Computed values

With DFT-r2SCAN, we obtain for Tl₂H₂I₃Br [No. 42] a ρ_calc of 5.520 g cm⁻³, an average nearest-neighbor distance of 2.256 angstrom, a lattice constant a of 8.267 angstrom, a lattice parameter b of 11.28 angstrom, a c of 11.24 angstrom and an average Br nearest-neighbor distance of 1.565 angstrom.
Calculations on YbRu2Si2 [I4/mmm] with DFT-r2SCAN yield a ρ_calc of 8.666 g cm⁻³, an average nearest-neighbor distance of 2.522 angstrom, a lattice constant a of 4.163 angstrom, a c of 9.537 angstrom and an average Ru-site bond length (4 nearest neighbors) of 2.361 angstrom.
Calculations on Zr2Au3Ag [P4mm] with DFT-PBEsol yield a ρ_calc of 13.35 g cm⁻³, an average nearest-neighbor distance of 2.871 angstrom, a lattice constant a of 3.538 angstrom, a c of 8.753 angstrom and an average Zr-site bond length (10 nearest neighbors) of 2.905 angstrom.
With DFT-r2SCAN, we obtain for Li₂CsAsBr₆ [No. 148] a ρ_calc of 3.377 g cm⁻³, an average nearest-neighbor distance of 2.771 angstrom, a lattice constant a of 6.783 angstrom, a c of 25.96 angstrom and an average Cs-site bond length (6 nearest neighbors) of 3.646 angstrom.
With DFT-r2SCAN, we obtain for CuW₂Ta₃ [No. 123] a ρ_calc of 16.60 g cm⁻³, an average nearest-neighbor distance of 2.752 angstrom, a lattice constant a of 3.241 angstrom, a c of 9.277 angstrom and an average Cu-site bond length (8 nearest neighbors) of 2.735 angstrom.
With r2SCAN+D3(BJ), we obtain for Bi₄SeS₃Te₂ [No. 6] a ρ_calc of 7.155 g cm⁻³, an average nearest-neighbor distance of 2.847 angstrom, a lattice constant a of 7.230 angstrom, a lattice parameter b of 4.173 angstrom, a c of 10.03 angstrom and a ∠(a, c) of the conventional cell of 103.9 deg.
Calculations on AgAlSTe [I212121] with DFT-r2SCAN yield a ρ_calc of 4.769 g cm⁻³, an average nearest-neighbor distance of 2.451 angstrom, a lattice constant a of 5.894 angstrom, a lattice parameter b of 6.285 angstrom, a c of 11.07 angstrom and an average Al-site bond length (4 nearest neighbors) of 2.440 angstrom.
Calculations on PdRb₂OSe [No. 44] with DFT-r2SCAN yield a ρ_calc of 5.141 g cm⁻³, an average nearest-neighbor distance of 2.495 angstrom, a lattice constant a of 3.425 angstrom, a lattice parameter b of 9.908 angstrom, a c of 7.088 angstrom and an average O-site bond length (2 nearest neighbors) of 2.179 angstrom.
Calculations on Ba2CuN2 [I4/mmm] with DFT-r2SCAN yield a ρ_calc of 5.696 g cm⁻³, an average nearest-neighbor distance of 2.175 angstrom, a lattice constant a of 4.054 angstrom, a c of 12.99 angstrom and an average Ba-site bond length (5 nearest neighbors) of 2.848 angstrom.
With DFT-r2SCAN, we obtain for ordered Cd₀.₈₇₅Zn₀.₁₂₅S [No. 156] a ρ_calc of 4.667 g cm⁻³, an average nearest-neighbor distance of 2.503 angstrom, a lattice constant a of 4.112 angstrom, a c of 26.94 angstrom and an average S-site bond length (4 nearest neighbors) of 2.522 angstrom.
With DFT-r2SCAN, we obtain for NaIBr2 [R-3m] a ρ_calc of 3.455 g cm⁻³, an average nearest-neighbor distance of 2.791 angstrom, a lattice constant a of 4.553 angstrom, a c of 24.87 angstrom and an average Na-site bond length (6 nearest neighbors) of 2.988 angstrom.
With DFT-HSE06, we obtain for SbPO₄ [No. 63] a ρ_calc of 4.287 g cm⁻³, an average nearest-neighbor distance of 1.633 angstrom, a lattice constant a of 6.840 angstrom, a lattice parameter b of 6.635 angstrom, a c of 7.401 angstrom and an average Sb-site bond length (8 nearest neighbors) of 2.478 angstrom. Experimentally, SbPO4 (P21/m) has a density of 4.45 g/cm³ (X-ray density).
Calculations on Ga5P2As2Sb [Imm2] with DFT-r2SCAN yield a ρ_calc of 4.968 g cm⁻³, an average nearest-neighbor distance of 2.414 angstrom, a lattice constant a of 4.018 angstrom, a lattice parameter b of 20.10 angstrom, a c of 5.646 angstrom and an average Ga-site bond length (4 nearest neighbors) of 2.459 angstrom.
Calculations on AuZr [No. 129] with DFT-r2SCAN yield a ρ_calc of 12.01 g cm⁻³, an average nearest-neighbor distance of 2.870 angstrom, a lattice constant a of 3.543 angstrom, a c of 6.352 angstrom and an average Zr-site bond length (14 nearest neighbors) of 3.189 angstrom.
Calculations on ordered Al₀.₂₅Ga₀.₇₅O [No. 1] with DFT-r2SCAN yield a ρ_calc of 4.109 g cm⁻³, an average nearest-neighbor distance of 1.834 angstrom, a lattice constant a of 4.996 angstrom, a lattice parameter b of 5.003 angstrom, a c of 5.734 angstrom and a mean separation ⟨d⟩ between gallium and its 3 closest neighbors of 1.907 angstrom.
Calculations on Hf₃GeO₈ [No. 71] with DFT-r2SCAN yield a ρ_calc of 8.673 g cm⁻³, an average nearest-neighbor distance of 1.974 angstrom, a lattice constant a of 6.288 angstrom, a lattice parameter b of 6.695 angstrom, a c of 6.695 angstrom and an average Ge-site bond length (6 nearest neighbors) of 1.933 angstrom.